Computed values

Q: What does HSE06 hybrid DFT give for LiNbO3-type FeScO<sub>3</sub>?
A: The heat of formation is -2.7 eV per atom.

Q: What does r2SCAN+DMFT at 600 K with a fixed double counting give for Ca<sub>2</sub>Ru<sub>3</sub>Ir<sub>2</sub>B<sub>4</sub> [Fmmm]?
A: The spectral weight on magnetic ions normalised to the total at the poorer edge of the DMFT energy gap, assigned 0 if there is no gap or a broad band sets it is 0.00 %.

Q: What does DFT (PBEsol) give for the (110) BaB<sub>5</sub>O<sub>4</sub> surface [Pmn2<sub>1</sub>]?
A: The γ<sub>surf</sub> is 1.5 J/m^2.

Q: What does PBEsol+DMFT at 600 K with a fixed double counting, paramagnetic give for CoPd<sub>3</sub>Se [P2<sub>1</sub>] (double counting: fixed, bands: pbesol, kelvin: 600)?
A: The DMFT spectral gap in the paramagnetic state is 0.0 eV, the DMFT mass enhancement is 5.46, the electronic specific heat coefficient γ per formula unit from dynamical mean-field theory is 111.3 mJ/(mol K²), the maximum single-axis long-lived local moment of the paramagnetic phase from DMFT is 1.58 μ_B and the max. local √⟨m_z²⟩ (DMFT) is 1.86 μ_B.